Simulation summary

Crystal	System	Theory	Remark	Ga-Si bond length of the newly formed bond in the product [Å]
H-terminated Si(110)	reaction GaCl3(g) + H* → GaCl2* + HCl(g) (exchange with a surface group; the two bonds swap partners) at a surface Si atom, surface cell area 1.25 nm²	r2SCAN+rVV10	other bonds change too	2.38